DFT results

N1 O3 Sc3 (P2₁/m, #11)
functional: HLE16
electron effective mass: 0.59 m_e

As4 Be1 Cd1 Sn2 (I4̄, #82)
functional: r2SCAN+rVV10
electron effective mass: 0.05 m_e

AlGeTe3 (P-31m), sheet, 2 layers
functional: rVV10
remark: doubtful
electron effective mass: 0.08 m_e

Ag1 Cl6 Cs1 Sn1 (P312, #149)
functional: r2SCAN meta-GGA
electron effective mass: 1.24 m_e

Ag1 B1 C4 N4 (P4̄3m, #215)
functional: DFT (PBEsol)
electron effective mass: 2.76 m_e

Al3GaSb4O16 (C2)
functional: r2SCAN meta-GGA
electron effective mass: 0.30 m_e

In1 Ni2 Sb1 Zr2 (I4̄2d, #122)
functional: DFT (PBEsol)
remark: doubtful
electron effective mass: 0.49 m_e

Mg2GeO4 (P-3m1)
functional: r2SCAN meta-GGA
electron effective mass: 0.40 m_e

Ba4H4Se4I3Br (Cm)
functional: PBEsol+D3(BJ)
electron effective mass: 0.40 m_e

ordered Sr₀.₅Ca₀.₅ZnCl₄ (I4̄, #82)
functional: PBEsol+D3(BJ)
electron effective mass: 0.43 m_e

Br1 H1 Hf1 Se1 (R3m, #160)
functional: r2SCAN+D3(BJ)
electron effective mass: 0.65 m_e

Cd1 Cs1 Cu1 S2 (Cmme, #67)
functional: DFT (PBEsol)
electron effective mass: 0.36 m_e

Cd1 P1 Sb1 (C2, #5)
functional: r2SCAN+SOC
electron effective mass: 0.23 m_e

Cd1 Ge1 O3 (R3̄c, #167)
functional: r2SCAN meta-GGA
electron effective mass: 0.21 m_e

Ba2 Lu4 O9 Sr1 (R32, #155)
functional: r2SCAN meta-GGA
electron effective mass: 0.52 m_e

Ca2 Mg1 N4 W1 (Pmn2₁, #31)
functional: r2SCAN meta-GGA
electron effective mass: 1.27 m_e